Within HSE, Zr-site Ru in monoclinic zirconium(IV) oxide (P21/c) (charge +1, spin 3/2, about C1 symmetry, nucleus: Zr with 7 O at 2.04 to 2.25 Å, 3.2 Å from the atom with the most spin) (remark: not checked against measurements; the sign means little, as η is near 1) is found to have a ⁹¹Zr quadrupole coupling constant CQ of -19.3 MHz and an EFG asymmetry parameter η of 0.91.